Calculated properties

At the DFT (r2SCAN) level, Ti on Al's site in CuAu-ordered GaAlAs2 (P-4m2) (an ordered alloy) shows a Bader charge of the Ti atom in charge state +1 of 1.56 e, a Bader charge of the Ti atom in charge state 0 of 1.46 e and a Bader charge of the Ti atom in charge state -1 of 1.29 e.
According to DFT (r2SCAN), Ti substituting for Si (TiSi) in 3C-silicon carbide (F-43m) has a Bader charge of the Ti atom in charge state 0 of 1.82 e.
At the r²SCAN+rVV10 level, Ti on In's site in In3AlAs4 (P-43m) (an ordered alloy) shows a Bader charge of the Ti atom in charge state +1 of 1.57 e and a Bader charge of the Ti atom in charge state 0 of 1.46 e.
According to r²SCAN+rVV10, Ti in an interstitial position (Ti<sub>i</sub>) in 2H-tungsten diselenide (P6<sub>3</sub>/mmc) (remark: this charge state isn't settled) has a Bader charge of the Ti atom in charge state 0 of 1.19 e.
At the DFT (r2SCAN) level, Ti in an interstitial position (Ti<sub>i</sub>) in cubic boron nitride (F-43m) shows a Bader charge of the Ti atom in charge state +4 of 1.96 e, a Bader charge of the Ti atom in charge state +2 of 1.32 e, a Bader charge of the Ti atom in charge state 0 of 1.24 e and a Bader charge of the Ti atom in charge state -1 of 1.09 e.
At the r²SCAN+rVV10 level, a top Ti atom (originally bonded to 4 O and 2 F) carrying 4 CH3 (the surface has 4 F fewer) on fluorinated anatase TiO<sub>2</sub>(101), with 10.3 F per nm² (surface area of 1.16 nm² per cell) (remark: a state may be metastable) shows an atoms-in-molecules (AIM) Bader charge of Ti of 1.99 e, a total ligand charge from Bader analysis of -1.67 e, a displacement of the Ti atom away from the surface of 1.82 Å, a minimum Ti-surface bond length of 1.97 Å and a number of remaining Ti–surface bonds of 1.
According to DFT (r2SCAN), interstitial Ti in monoclinic HfO2 (P21/c) has a Bader charge of the Ti atom in charge state +4 of 2.20 e, a Bader charge of the Ti atom in charge state +3 of 1.94 e, a Bader charge of the Ti atom in charge state +1 of 1.37 e, a Bader charge of the Ti atom in charge state -1 of 1.07 e and a Bader charge of the Ti atom in charge state -2 of 1.01 e.
According to r²SCAN+rVV10, Ti substituting for Ge (TiGe) in rhombohedral germanium telluride has a Bader charge of the Ti atom in charge state +2 of 1.51 e, a Bader charge of the Ti atom in charge state +1 of 1.41 e and a Bader charge of the Ti atom in charge state 0 of 1.24 e.